Simulation summary

Calculations on zinc-blende tin carbide (F-43m) with PBE yield a maximum zone-centre vibrational frequency of the computational cell of 614.4 cm-1.
Calculations on S substituting for P in schreibersite (triiron phosphide) (12.5% S) with PBE yield an electronic density of states near the Fermi level (within about 0.4 eV) of 0.913 states/eV per atom, a spin polarization around the Fermi energy of -33.13 %, a total spin moment per cell of 45.53 Bohr magnetons and a maximum local spin moment of 2.247 Bohr magnetons.
With PBEsol, we obtain for O6 Rb1 W2 (Fd-3m) a calculated density of 6.630 g/cc, an average nearest-neighbor distance of 2.076 angstrom, a cell length a of 10.32 angstrom and an avg. distance from Rb to its 6 NNs of 3.244 angstrom.
Calculations on Al substituting for Pb in N4 Pb1 Si2 (I-42d) (1 in 4) with mBJ (remark: doubtful) yield a total spin moment per cell of 1 Bohr magnetons.
With r2SCAN, we obtain for a neutral vanadium-site vacancy in O5 Ta1 V1 (Pnma) (28-atom cell) (remark: doubtful: the cell, or its vacuum, may be too small for this result) a calculated largest energy gap near the Fermi level of 1.333 eV and a calculated occupied-unoccupied gap of 1.333 eV.
Calculations on a neutral Mo-on-W antisite in ordered W0.5Mo0.5O3 (P4mm) (32-atom cell, from the pure elements) with LDA (remark: doubtful: it includes the strain energy of another functional's geometry) yield a ΔE_f of 0.99 eV.
With PBE, we obtain for the (010) Bi1 S1 Sb1 Te2 surface (C2/m) (8.4 Å film) an average nearest-neighbor distance of 2.675 angstrom, a film thickness measured between the outermost atomic centers of 9.246 angstrom and a shortest interatomic distance of 2.433 angstrom.
With PBEsol, we obtain for the (110) surface of B2 PdCu (Pm-3m) (18.8 Å film) a work function Φ of 5.17 eV.